Simulation summary

Q: What does r²SCAN+U give for Cu3FeGaRh3O9 [P3m1]?
A: The energy lowering due to spin noncollinearity with the structure frozen is 0.0 meV per magnetic atom.